Simulation summary

## a free-standing (001) film of 6 cation layers cut from polar orthorhombic (Pca21) Hf0.5Zr0.5O2, polar axis c, Hf and Zr in alternate planes, 1×2 cell, with 2 × (OH⁻ added on the positive face and H⁺ added on the negative face), doped with 2 Sc for Hf and 1 O vacancy per 53 Å² cell, dopants in the outermost cation layer at the polarization's negative face
PBEsol on r²SCAN+rVV10 geometries results
remark: the same calculation in r2SCAN+rVV10 missed its lab check; includes a rearrangement of a face with the dopants in the middle
dopant segregation energy referenced to the mid-film site, negative when segregation is favored: -0.399 eV per Sc

## first intermediate in the aqueous cleavage of the B-O bond of BF2-OSi(OH)3 (a cluster model of borosilicate glass) by HF with HCl, 3 further explicit waters, etchant at 1 mol/L, its parts already together, associative path; at this point: adduct
B3LYP-D4/C-PCM results
boron–oxygen separation along the bond to the leaving group: 1.468 angstrom

## single HCl molecule + free-standing graphene with a 6-atom, single-hexagon pore, dissociative chemisorption state
RPBE-D3(0) on r²SCAN+rVV10 geometries results
remark: one such state, which may not be the lowest
size of the largest atomic magnetic moment antiparallel to the main moment, integrated over its PAW sphere: 0.51 Bohr magnetons
max. local moment magnitude (PAW sphere): 0.51 Bohr magnetons

## protolytic elimination of CH₄ from Ga(CH₃)₃ + CH₃CH₂OH to form Ga(CH₃CH₂O)(CH₃)₂ in the gas phase
CCSD(T)//ωB97X-D3(BJ) results
ΔH_r(T = 298 K): -91.7 kJ/mol

## GaAs (space group F4̄3m), C_Ga at the Ga core of the vacancy-type Frank partial dislocation, (111) stacking fault bounded by a 1/3⟨111⟩ partial running along ⟨110⟩, minimum-energy core found, linear defect density 1 per 16.0 Å
HSE06 on r²SCAN geometries results
remark: the same calculation in r2SCAN missed its lab check in Si; includes the potential of a charged line, which depends on the cell
E_b to the dislocation (E_b > 0 attractive), E_F at midgap, q_core = -1, q_bulk = +1: 1.74 eV
E_b to the dislocation (q = +1, E_b > 0 attractive): 1.43 eV
E_b to the dislocation (q = -1, E_b > 0 attractive): 2.78 eV

## interstitial H at the coincidence interface of Al-terminated θ-CuAl2(001) with Ti(0001), one solute per 1.08 nm² of interface, lattice-matched at 3:15 surface cells with a 15° twist, mismatch strain of 0.1% and -3.6% taken up by Ti
RPBE results
remark: the same calculation in r2SCAN missed its lab check; an idealized interface, with no sites tried inside the Ti; the partner has distorted; the interface was relaxed in a higher electronic state; the conductor would break within itself first; the fracture surfaces are metastable
Δ(2γ_int) per solute atom in the Rice-Wang model, solute on the Ti fracture surface (negative = embrittling): -0.51 eV

## cubic (zinc-blende) ZnS(110) with a 1:1 H₂S:top-layer Zn ratio, one third of the H₂S split to SH + H, surface Zn atom (bonded to 3 S, and to N of the adsorbate; 2.0 Å below the adsorbate-free surface's top heavy atom) beside reacted aniline (bonded to the surface, from which H2S came loose), adsorbed at an areal density of 0.82/nm²
r²SCAN ΔSCF on r²SCAN+rVV10 geometries results
remark: its lab check passed, but had no case like this; the surface is metastable, as it has a lower form; its calibration, in a metal, may not carry over; other products may be lower
BE(Zn 2p3/2) relative to E_vac of the surface prior to adsorption (single-line experimental calibration): 1026.76 eV

## adsorbate-free rutile SnO₂(110), etch step *SnCl2 + HCl(g) → *SnCl2-Cl + H (on 1 O) (HCl splitting its H-Cl bond; once the site has reacted with 2 HCl), simulation box with 1.29 nm² in-plane area
r²SCAN+rVV10 results
remark: sensitive to the slab's thickness
theoretical thin-slab energy gap before the reaction step, taking surface states into account: 1.16 eV